DFT results

When Hf substituting for Y (8-fold site) in Y10Ga3As3 [P-62m] (5% Hf) is calculated with DFT-PBEsol, the density of states within about 0.4 eV of the Fermi energy is 0.798 states/eV per atom.
We ran HISS on Ba₃Ta₂TiO₉ [P3̄m1] and found that its volume is 13.2 A^3/atom.
We ran r2SCAN+rVV10 on MnFe₃Ni₄ [P2/m] and found that its density of states within about 0.4 eV of the Fermi energy is 0.593 states/eV per atom, its near-E_F spin polarization is -51.73 % and its largest local magnetic moment (spin contribution) is 3.613 Bohr magnetons.
We ran DFT-PBEsol on a Cr substitutional on Fe (site 2 of 3) in FeGa [R3̄m] (1 out of 13) (remark: doubtful) and found that its cell parameter a is 12.23 angstrom, its c lattice constant is 7.606 angstrom, its ⟨d_NN⟩ (dopant site, 12-fold coordination) is 2.545 angstrom and its change in average atomic volume is 0.177 %.
When an Al substitutional on Cr in Cu3Au-type CrPt₃ (1 out of 8) is calculated with DFT-PBEsol, the substitution energy is -1.72 eV.
We ran r2SCAN+rVV10+SOC on Ga substituting for Al (4-fold site) in Sr2Pt4CuAl3 [P-4m2] (1 in 12) (remark: doubtful: it includes the strain energy of another functional's geometry) and found that its substitution energy is 0.18 eV.
When Fe₃AlSi₂(110) surface [P4/mmm] (3.9 Å thick) is calculated with DFT-r2SCAN, the average nearest-neighbor distance is 2.410 angstrom, the separation of the film's two opposite outermost atomic planes is 2.743 angstrom and the minimum distance between any two atoms is 2.372 angstrom.
We ran DFT-HSE06 on Pt₄Ni₅(110) surface [C2/m] (10.0 Å thick) and found that its workfunction is 4.63 eV.
When SrIn5 [F-43m] is calculated with DFT-PBEsol, the density of states within about 0.4 eV of the Fermi energy is 0.556 states/eV per atom.
We ran DFT-HSE06 on HfPd₂Cu [Pmmn] and found that its density of states within about 0.2 eV of the Fermi energy is 0.323 states/eV per atom.
When ZrVS₄ [Pc] is calculated with DFT-PBEsol, the volume is 18.2 A^3/atom.
When a neutral Cu-on-Hf antisite defect in Hf₃RhCoCuAl₃ [P6̄] (27-atom supercell) is calculated with MS0, the density of states within about 0.4 eV of the Fermi energy is 0.475 states/eV per atom.